Simulation summary

ZrGe (Fm-3m), (001) surface, 5.4 Å film
functional: DFT (LDA)
remark: doubtful: it includes the strain energy of another functional's geometry
surface energy: 1.26 J m-2

Al4TaTi (Amm2, No. 38), (010) slab, 9.7 Å slab
functional: DFT (PBE)
remark: doubtful: it includes the strain energy of another functional's geometry
surface energy: 1.76 J m-2

Al5Cu3Ni2 (P4/mmm, No. 123), (110) slab, 4.2 Å slab
functional: DFT (PBE)
surface energy: 1.18 J m-2

dhcp Al (P63/mmc), (0001) surface, 11.8 Å film
functional: PET-OMAD-S (machine-learned potential)
surface energy: 0.97 J m-2
measured: Al (Fm-3m): mean surface energy = 1.08 J/m² (polycrystal)

rock salt ScN, (001) slab, 4.5 Å slab
functional: PBE+D2
remark: doubtful: it includes the strain energy of another functional's geometry
surface energy: 1.55 J m-2

face-centered cubic Ru, (111) slab, 10.9 Å slab
functional: RPBE
remark: doubtful: it includes the strain energy of another functional's geometry
surface energy: 2.16 J m-2

InAlP2 (Cm), (010) surface, 4.0 Å film
functional: DFT (PBEsol)
surface energy: 0.65 J m-2

Al4CuRu (P4/nmm, No. 129), (100) slab, 4.1 Å slab
functional: PET-OMat-S (machine-learned potential)
surface energy: 1.27 J m-2

Fe (Fm-3m, No. 225), (001) slab, 6.8 Å slab
functional: DFT (r2SCAN)
remark: doubtful: it includes the strain energy of another functional's geometry
surface energy: 3.65 J m-2
measured: Fe (δ, Im-3m): mean surface energy = 1.91 J/m² (at melting point, in argon, zero creep)

InGaPSb (R3m), (11-20) surface, 4.2 Å film
functional: MACE-MPA-0 (machine-learned potential)
surface energy: 0.27 J m-2

PdAgAu2 (P-6m2, No. 187), (11-20) slab, 5.8 Å slab
functional: EAM (force field)
surface energy: 1.26 J m-2

In2Ga2P3Bi (Cm, No. 8), (010) slab, 10.2 Å slab
functional: MACE-MPA-0 (machine-learned potential)
surface energy: 0.40 J m-2

PdFeMnSi (F-43m, No. 216), (110) slab, 8.2 Å slab
functional: PET-OMat-S (machine-learned potential)
surface energy: 1.49 J m-2

CaF2-type CoSi2, (111) slab, 12.3 Å slab
functional: SevenNet-l3i5 (machine-learned potential)
surface energy: 1.34 J m-2

theta-Al2O3, (100) slab, 11.5 Å slab
functional: PBE+D3
remark: doubtful: it includes the strain energy of another functional's geometry
surface energy: 0.97 J m-2
measured: Al2O3 (phase not stated): mean surface energy = 0.905 J/m² (polycrystal)

Ag (R-3m, No. 166), (0001) slab, 4.9 Å slab
functional: DFT (r2SCAN)
remark: doubtful: it includes the strain energy of another functional's geometry
surface energy: 0.91 J m-2
measured: Ag (Fm-3m): mean surface energy = 1.14 J/m²

Ga6NbTa (C2/m, No. 12), (010) slab, 3.8 Å slab
functional: PET-OMAD-S (machine-learned potential)
surface energy: 1.62 J m-2

AlBNSb (R3m, No. 160), (11-20) slab, 6.8 Å slab
functional: DFT (PBEsol)
surface energy: 0.58 J m-2

rutile GeO2, (100) slab, 6.7 Å slab
functional: DFT (r2SCAN)
remark: doubtful: it includes the strain energy of another functional's geometry
surface energy: 1.23 J m-2

AlYO3 (R-3c, No. 167), (11-20) slab, 5.3 Å slab
functional: PET-OMat-S (machine-learned potential)
surface energy: 1.11 J m-2

ZnSiCS (R3m, No. 160), (11-20) slab, 6.6 Å slab
functional: DFT (PBEsol)
surface energy: 1.01 J m-2

Ga2ZnS4 (I-42m, No. 121), (101) slab, 4.6 Å slab
functional: PET-MAD-S 1.6 (machine-learned potential)
surface energy: 0.62 J m-2

Al2Cu (P-3m1), (10-10) surface, 4.9 Å film
functional: DFT (PBE)
remark: doubtful: it includes the strain energy of another functional's geometry
surface energy: 1.03 J m-2

L12 GaFe3 (Pm-3m, No. 221), (111) slab, 6.2 Å slab
functional: r2SCAN+rVV10
remark: doubtful: it includes the strain energy of another functional's geometry
surface energy: 2.31 J m-2

HgCdSSe (R3m, No. 160), (11-20) slab, 8.5 Å slab
functional: DFT (PBEsol)
surface energy: 0.28 J m-2

scheelite-type MoSrO4, (001) slab, 12.2 Å slab
functional: DFT (r2SCAN)
surface energy: 0.52 J m-2

CdSnTe2 (R-3m), (11-20) surface, 6.7 Å film
functional: DFT (PBE)
surface energy: 0.33 J m-2

In2Ga2P3As (R3m), (11-20) surface, 8.2 Å film
functional: PBE+D3
remark: doubtful: it includes the strain energy of another functional's geometry
surface energy: 0.68 J m-2

β-Si3N4 (P63/m), (0001) surface, 7.3 Å film
functional: DFT (PBE)
surface energy: 2.69 J m-2
measured: Si3N4 (phase not stated): mean surface energy = 1.8 J/m² (clean powder surface)

NbNO (I41md, No. 109), (100) slab, 7.8 Å slab
functional: DFT (PBEsol)
surface energy: 0.80 J m-2

LuAgSe2 (P212121), (001) surface, 6.7 Å film
functional: DFT (PBEsol)
surface energy: 0.47 J m-2

ZnSiN2 (R-3m, No. 166), (11-20) slab, 5.6 Å slab
functional: DFT (LDA)
remark: doubtful: it includes the strain energy of another functional's geometry
surface energy: 2.32 J m-2